First-principles data

With HSE06, we obtain for the N–Na complex (NO–NaMg) in magnesium monoxide [Fm-3m] (spin-1/2 center with charge +3 and roughly C1 symmetry) a total spin population on the Mg atoms of 0.03 electrons, a total spin population on the N atoms of 0.56 electrons, a total spin population on the Na atoms of 0.00 electrons and a total spin population on the O atoms of 0.41 electrons.